First-principles data

- LiNbAs2O7 (P1), O-site vacancy, site 1a at 0.96 0.01 0.64, in the growth that favours it most: r²SCAN with HSE06 band edges (remark: From another starting structure this defect rearranged the whole cell, so a lower form exists, its energies are upper limits, and its levels may be wrong) formation energy with Fermi level in mid gap 0.82 eV
- LiCuVO4 (Imma), (123) surface, ending in O over half a plane of Li, V, 2 O, O, O, LiCu2 and O: r²SCAN surface energy 0.86 J/m2